Computed values

Calculations on NiSe (space group P42/mmc) (-1.5% uniaxial strain along [001]) with r²SCAN yield a calculated Eg of 0.00 eV.
Calculations on MgAgP (space group Pnma) (-1.5% biaxial strain in the (001) plane) with GGA-PBE yield a unit cell dimension a of 6.744 Å, a b-axis lattice constant of 3.935 Å, a length of lattice vector c of 7.901 Å, a mass per unit volume of 5.169 g/cm^3, a mean nearest-neighbour (NN) spacing of 2.583 Å and a minimum first-shell distance around P of 2.530 Å.